- V3(PO4)2 (space group Cmce, orthorhombic): r2SCAN+U ρ_calc 4.26 g/cm³, energy relative to the most stable decomposition products 18 meV per atom
- WMo6Re2C9 (space group P-6m2, hexagonal): r2SCAN ρ_calc 11.14 g/cm³, energy relative to the most stable decomposition products 72 meV per atom, atomisation energy per atom 7.04 eV/atom, DOS at the Fermi level 0.19 per eV per atom
- Pb3Se4 (space group P21): r2SCAN+rVV10 ρ_calc 7.74 g/cm³, energy relative to the most stable decomposition products 17 meV per atom, atomisation energy per atom 3.43 eV/atom
- ScBi (space group P63/mmc, hexagonal): r2SCAN+rVV10 ρ_calc 7.73 g/cm³, atomisation energy per atom 4.24 eV/atom, DOS at the Fermi level 0.20 per eV per atom
- BaSnSb2S6 (space group C2/c, monoclinic): r2SCAN ρ_calc 4.12 g/cm³, energy relative to the most stable decomposition products 34 meV per atom
- FeSeF7 (space group C2/c, monoclinic): r2SCAN+U+rVV10 ρ_calc 3.41 g/cm³, energy relative to the most stable decomposition products 97 meV per atom
- Y2FeS4 (space group Cmc21, orthorhombic): r2SCAN+rVV10 ρ_calc 4.16 g/cm³, energy relative to the most stable decomposition products 54 meV per atom, atomisation energy per atom 5.53 eV/atom
- MnCo2Ir (space group Cmcm, orthorhombic): r2SCAN ρ_calc 11.93 g/cm³, energy relative to the most stable decomposition products 94 meV per atom, atomisation energy per atom 5.09 eV/atom, DOS at the Fermi level 0.42 per eV per atom
- InNbRuS5 (space group Pm): r2SCAN+rVV10 ρ_calc 4.90 g/cm³, energy relative to the most stable decomposition products 82 meV per atom, atomisation energy per atom 4.81 eV/atom
- HfSi2N4 (space group C2/c, monoclinic): r2SCAN ρ_calc 6.09 g/cm³, atomisation energy per atom 6.35 eV/atom
- Ru2P2Se (space group P-3m1, trigonal): r2SCAN+rVV10 ρ_calc 7.18 g/cm³, energy relative to the most stable decomposition products 335 meV per atom, atomisation energy per atom 4.98 eV/atom, DOS at the Fermi level 0.32 per eV per atom
- Li2Au5Al (space group Pbam, orthorhombic): r2SCAN ρ_calc 13.44 g/cm³, energy relative to the most stable decomposition products -3 meV per atom, atomisation energy per atom 3.45 eV/atom, DOS at the Fermi level 0.28 per eV per atom